DFT results

vanadium ferrite in Imma, No. 74 was studied in r²SCAN+U, where its magnetization M equals 0.1 μ_B/atom. When Fe2VO4 (spinel, Fd-3m) is measured, the saturation moment per atom is 0.103 μB.
Within r²SCAN+rVV10, Rb4CaCl6 in R-3c is found to have a magnetization M of 0.0 μ_B/atom.